DFT results

Task: estimate the r²SCAN+rVV10 result for As1 Cl5 Cs2 [I4mm, No. 107].
Answer: minimum optical phonon frequency at q = 0 37 cm⁻¹ and ω_max(Γ) with LO–TO splitting 379 cm⁻¹

Q: What does r²SCAN+rVV10 give for Ag1 Cs1 Hf1 S3 [Cmcm, No. 63]?
A: The minimum optical phonon frequency at q = 0 is -61 cm⁻¹ and the ω_max(Γ) with LO–TO splitting is 327 cm⁻¹.